DFT results

[r2SCAN] (001)-oriented monoclinic Co2Zr6N surface in P21/c, monoclinic, nonmagnetic calculation: workfunction = 3.26 eV